## Cu2TaO4 [#9]
DFT (r2SCAN) results
mass density: 7.35 g/cm3
formation energy ΔE_cp relative to the most competing phases: 72 meV/atom
cohesion energy: 5.68 eV per atom
Fermi-level density of states: 0.15 per eV per atom

## YAl(BO3)2 [#176]
DFT (r2SCAN) results
mass density: 3.97 g/cm3
formation energy ΔE_cp relative to the most competing phases: 27 meV/atom
cohesion energy: 6.87 eV per atom

## Pt2O3 [#64]
DFT (r2SCAN) results
heat of formation: -0.57 eV per atom

## Mn2SiTeF6 [#43]
r²SCAN+U results
cell volume per atom: 17.1 Å³ per atom

## AgSbS2 [C2/c]
a learned potential, harmonic, on a structure that the potential relaxed and DFT didn't results
frequency of the softest zone-centre optic mode with a machine-learning interatomic potential (negative when imaginary): 39 cm^-1
maximum phonon frequency at Γ from a machine-learned interatomic potential (no NAC): 309 cm^-1
lowest cell-doubling zone-boundary phonon frequency (MLIP, imaginary modes shown as negative): -57 cm^-1
imaginary soft-mode frequency from an ML potential (most negative value, 0 if none): -57 cm^-1
highest phonon frequency from a machine-learned interatomic potential: 344 cm^-1

## BaOs2O6 [#162]
DFT (r2SCAN) results
max. atomic moment: 1.16 μ_B
net magnetization: 0.00 T
lowest energy among non-FM spin configurations, referenced to FM: -280 meV per magnetic atom

## AgSi3As5 [#186]
r²SCAN+rVV10 results
mass density: 4.76 g/cm3
formation energy ΔE_cp relative to the most competing phases: 128 meV/atom
cohesion energy: 3.63 eV per atom
Fermi-level density of states: 0.20 per eV per atom

## Al5As4P [P21]
r²SCAN+rVV10 results
mass density: 3.48 g/cm3
formation energy ΔE_cp relative to the most competing phases: 7 meV/atom
cohesion energy: 4.08 eV per atom